First-principles data

[HSE06] orthorhombic CaMg4Au (space group Pmma): theoretical band gap E_g = 0.00 eV
[r2SCAN+rVV10] monoclinic HoICl2 (space group C2/m) (remark: 4f moments left out): total magnetic moment per atom = 0.00 μB/atom
[r2SCAN] AsPO5 (space group P212121): total magnetic moment per atom = 0.00 μB/atom
[r2SCAN] hexagonal CoOs3 (space group P-6m2): maximum magnetic moment on an individual atom = 1.72 μB, saturation magnetisation μ_0M_s = 0.36 T, abs((N_↑ − N_↓)/(N_↑ + N_↓)) at E_F = 13 %, E(lowest non-FM order) − E(FM) = 24 meV per magnetic atom
[r2SCAN] rhombohedral MnNi4Ga3 (space group R-3m): theoretical band gap E_g = 0.00 eV
[r2SCAN+rVV10] monoclinic BiInO4 (space group P2/c), (110) facet: surface energy per unit area = 1.17 J m⁻²
[r2SCAN+rVV10] cubic InV4Te8 (space group F-43m): volume per atom = 27.4 Å3/atom
[G0W0 with the Bethe-Salpeter equation (from r2SCAN)] CsPO3 (space group P21/c): theoretical G0W0+BSE optical gap = 7.72 eV, G0W0-BSE energy of the first direct exciton = 7.72 eV, theoretical E_b of the optical-gap exciton = 1.13 eV
[AFQMC on cohesion (with the RPA's size correction)] trigonal MgZnO2 (space group P3m1): AFQMC atomization energy per atom = 4.45 eV per atom, correlation fraction of the cohesive energy (E_coh^corr/E_coh) = 34 %
[G₀W₀@HSE06 with spin-orbit coupling] Rh2BeGe (space group Fm-3m), start: HSE06: classification margin from one-shot GW = 1.46 eV
[r2SCAN] Er2Ni2Al (space group Immm): density ρ = 8.84 g/cm^3, signed distance to the hull of all other phases (positive above) = -10 meV per atom, N(E_F) = 0.55 per eV per atom
[diffusion Monte Carlo on cohesion (with LDA's fixed nodes)] monoclinic BaBS3 (space group P2_1/c): cohesive energy E_coh from diffusion quantum Monte Carlo = 4.60 eV per atom